Calculated properties

crystal, space group, system, functional, result
Zr3SeTe5, P3m1, -, rVV10, density of states within about 0.2 eV of the Fermi level 0.297 states/eV per atom; shear modulus (Hill average) 19.06 GPa; Young's modulus (Hill average) 47.26 GPa; elastic constant C11 71.82 GPa; elastic constant C12 16.79 GPa; elastic constant C13 14.94 GPa
trigonal Zr3S5Te, P3m1, under 6 GPa, HSE06+D3(BJ), volume 20.2 Å³/atom